rhombohedral Cd$_{6}$BeS$_{3}$Te$_{4}$ (R3m, #160), external pressure of 8 GPa | HSE06 | length of lattice vector a: 4.134 Å | length of lattice vector c: 72.73 Å | crystallographic density D$_{x}$: 5.971 g/cm^3 | avg. NN distance r$_{NN}$: 2.490 Å | shortest center-to-vertex distance in the Be coordination polyhedron: 2.345 Å | maximum first-shell bond length around beryllium: 2.466 Å
monoclinic MnIrO$_{4}$ (P2/m, #10), (100) in-plane biaxial strain of -2% | r2SCAN+rVV10 (remark: doubtful) | length of lattice vector a: 4.727 Å | lattice parameter b: 2.936 Å | length of lattice vector c: 5.044 Å | crystallographic density D$_{x}$: 7.894 g/cm^3 | avg. NN distance r$_{NN}$: 1.918 Å | shortest center-to-vertex distance in the Mn coordination polyhedron: 1.893 Å